Within GGA-PBEsol, NaLiO2 (P-6m2) is found to have an elastic constant C13 of -8.92 GPa, an elastic constant C33 of 150.5 GPa, an elastic constant C44 of -20.17 GPa and an energy of mixing from LiO and NaO in the P-6m2 structure of 182.6 meV/atom.

Ba4InO (I4_1/a) was studied in HSE06, where its calculated band gap equals 0.0 eV.